[RPBE//r2SCAN+rVV10] SiO2(101) surface (α-cristobalite) bearing 4.9 OH/nm² as single silanols, reaction O-VO(OiPr)2* + H2O → O-VO(OH)(OiPr)* + iPrOH (co-reactant's ligand exchange; following O-H* + VO(OiPr)3 → O-VO(OiPr)2* + iPrOH; the grafted V is bonded to one O of the surface), surface supercell of 1.63 nm² (remark: not checked against measurements; the reference surface relaxed to a lower form): adsorption energy prior to reaction, negative for binding = -0.35 eV, E(separated products) − E(separated reactants) = 0.05 eV, overall reaction energy at the best site found, separated reactants to separated products = -0.02 eV, energy change from separated reactants to products still adsorbed on the surface = -0.11 eV, energy of desorption of the gaseous product = 0.16 eV